Computed values

r2SCAN on r2SCAN+rVV10 geometries predicts that a freestanding rutile-type SnO2 (P42/mnm) nanosheet with (110) faces and a thickness of 6 cation layers (2 × 1 lateral supercell, no passivation, Ga_Sn ×2 and V_O ×1 per 43 Å² cell, dopants in the mid-slab layers) (remark: not checked against measurements) has a solution energy (taking up β-Ga2O3 and giving off rutile SnO2) of 0.857 eV per Ga and a vacuum-level step change abs(ΔE_vac(doped) − ΔE_vac(undoped)) of 0.05 eV.